DFT results

Within r2SCAN ΔSCF on r2SCAN+rVV10 geometries, a surface Hf atom (bonded to 6 O, and to I of the adsorbate; 1.8 Å below the adsorbate-free surface's top heavy atom; one of 2 alike) beside intact adsorbed SiI4 on hydroxylated m-HfO₂(1̄11) with terminal and bridging OH coverages of 2.3 and 2.3 nm⁻² (at a coverage of 0.76/nm²) (remark: its lab check passed, but had no case like this; partly dissociated, with a bond stretched by over 18%; at best metastable, as a reacted form is lower; less sure for a transition metal in a compound) is found to have a core-level Hf 4f7/2 binding-energy shift (relative to the substrate's own line) of 0.06 eV, an initial-state part of the Hf 4f7/2 shift (relative to the substrate's own line) of 0.11 eV and a final-state (screening) part of the Hf 4f7/2 shift (relative to the substrate's own line) of -0.05 eV.